Calculated properties

MeOH adsorbed on bare zinc-blende ZnS(110), molecularly adsorbed at 0.82 per nm² by r2SCAN+rVV10 => d_min(O_ads-Zn_surf) 2.08 Å, d_min(H···S) for O-H···S hydrogen bonds donated by the adsorbate 2.48 Å, largest adsorption-induced change in C-O bond length 0.018 Å, largest adsorption-induced change in O-H bond length 0.013 Å, largest adsorption-induced change in C-H bond length -0.005 Å